| Formula | Space group | Case | Method | Remark | ⟨v_F⟩ [×10⁵ m/s] |
|---|---|---|---|---|---|
| IrBaP | P2₁3, no. 198 | relaxed using the r2SCAN functional | LAK | - | 4.43 |
| PtLuP | P6̄m2, no. 187 | relaxed using the r2SCAN functional | r2SCAN with spin–orbit coupling | the lattice has imaginary phonons at 295 K in one or more functionals | 7.10 |